DFT results

WC run on monoclinic MnCdCl2 (C2/m) finished: calculated E_g = 0.0 eV
PET-OMat-S (machine-learned potential) run on tetragonal Nb5VAl2 (I4/mmm) finished: formation enthalpy = -0.1 eV atom⁻¹
HSE06 hybrid DFT run on tetragonal TiHfSb (I4/mmm), on the lattice of TiTaSb finished: mean density of states in a window of roughly ±0.2 eV centred on E_F = 0.690 states/eV per atom
rev-vdW-DF2 run on tetragonal MoWAl (I4mm) finished: mean density of states in a window of roughly ±0.2 eV centred on E_F = 0.773 states/eV per atom, average band velocity magnitude at E_F = 3.518 10⁵ m/s